Computed values

Within r²SCAN, ZrSi2O6 in C2/c is found to have a shear modulus of 52 GPa and a Young's modulus of 130 GPa.